DFT results

| Compound | Space group | Case | Theory | Remark | Result |
|---|---|---|---|---|---|
| MgCd2S3 | #156 | ε_biax = +2.4% in the (0001) plane | HSE06@PBE | - | computed minimum direct energy gap 2.455 eV |
| Ag4Cu3AuSb4 | #121 | - | GGA-PBEsol | - | mean atomic volume 19 Å3/atom |
| GeZr4S3Se7 | #156 | constrained to the HfZr4S3Se7 lattice | rVV10 | - | lowest optical-branch frequency at the BZ center (negative for an imaginary mode) 13.00 cm^-1 |
| LuPt2Al3 | P6/mmm | - | r2SCAN+SOC | - | ΔEf -1.0 eV/atom |
| ZnGePAs | #8 | - | HSE | - | mean atomic volume 22 Å3/atom |
| Mg2AuGaSe4 | #121 | under 2 GPa | r²SCAN | without LO-TO splitting | highest optical phonon frequency at Γ 301 cm^-1 |
| Ta5NbRh2 | P-4m2 | - | r²SCAN | - | mean atomic volume 17 Å3/atom |
| Sr2La2Ag2Se3S3 | #8 | - | DFT-LDA | doubtful: it includes the strain energy of another functional's geometry | enthalpy of mixing ΔH_mix from the C2/m end members SrLaAgSe3 and SrLaAgS3 19.58 meV per atom |
| BaAuSn | P-6m2 | - | AM05 | - | density of states within about 0.2 eV of the Fermi energy 0.663 states/eV per atom; mean carrier speed at the Fermi energy 4.353 10⁵ m/s |
| Sc2InGaN4 | #38 | -3.6% [100] uniaxial strain, lateral dimensions fixed | HSE | - | computed minimum direct energy gap 3.087 eV |
| TiSn3S8 | #166 | - | GAM | - | computed energy band gap 0.8 eV |
| wurtzite MgTe | - | under 1 GPa | r²SCAN | without LO-TO splitting | highest optical phonon frequency at Γ 274 cm^-1 |